First-principles data

MACE-MPA-0 (machine-learned potential) predicts that orthorhombic AlCuMn$_2$ (Pmmm, orthorhombic) has a Voigt–Reuss–Hill shear modulus of 61.78 GPa, a Hill Young's modulus E$_H$ of 159.9 GPa, a Poisson's ratio (Hill) of 0.294, a polycrystalline longitudinal elastic wave velocity v$_l$ of 5.760 km/s, an aggregate shear-wave velocity V$_S$ of 3.111 km/s and a Debye temperature from elastic constants of 439.3 K.
PBEsol predicts that monoclinic Si$_2$Sn (Cm, monoclinic) has a mean distance d$_{avg}$ of the 4 nearest atoms from the Sn site of 2.591 Å.
PBE gives BaPbPI (Pmm2) (at 0.5 GPa) a cell parameter a of 4.347 Å, a b lattice parameter of 5.193 Å, a unit cell dimension c of 8.394 Å, a theoretical density of 4.403 g/cm^3, a mean nearest-neighbor separation of 2.978 Å and a shortest P nearest-neighbour distance of 2.739 Å.
LDA predicts that hcp tantalum (P6$_3$/mmc, hexagonal) has a density of states within about 0.2 eV of the Fermi energy of 1.202 states/eV per atom and a mean Fermi speed of 5.392 10⁵ m/s.